DFT results

tetragonal SrAu₄Sb₄ (I4/m), using the SrAu₄Bi₄ cell parameters; HSE06 hybrid DFT; computed band gap 0.00 eV
hexagonal SiP (P6₃mc); OFR2; density of states within about 0.2 eV of the Fermi level 0.285 states/eV per atom; mean Fermi velocity 7.737 10⁵ m/s